First-principles data

titanium nickel telluride TiNi2Te3 (P21/m, no. 11), point defect Zr_Ti, 1/4 substitution
functional: rev-vdW-DF2
remark: doubtful: it includes the strain energy of another functional's geometry
energy of substitution: -0.42 eV

ordered Cd0.2Hg0.6Zn0.2Te (R3m, no. 160), (11-20) slab, 9.1 Å slab
functional: DFT (LDA)
remark: doubtful: it includes the strain energy of another functional's geometry
E_surf: 0.27 J/m²